According to DD-PBE0 on HSE06 geometries, Ag on Zn's site next to N on O's site in wurtzite ZnO (P63mc) (charge -1, spin 1/2, about C3v symmetry, nucleus: Ag with 1 N at 2.14 Å and 3 O at 2.25 to 2.26 Å, part of the defect, 2.14 Å from the atom with the most spin) (remark: transition-metal guests' couplings missed their lab check; the orbital term is left out, and may be large) has an isotropic ¹⁰⁷Ag hyperfine coupling a of -25.9 MHz and an axial ¹⁰⁷Ag hyperfine coupling b (A∥ = a + 2b) of -26.1 MHz.